| Formula | Space group | Method | Bulk modulus K [GPa] |
|---|---|---|---|
| CsRbKSnBS5 | P-1 | r2SCAN+rVV10 | 18 |
| Cd3ZnTe4 | P63mc | r2SCAN+rVV10 | 44 |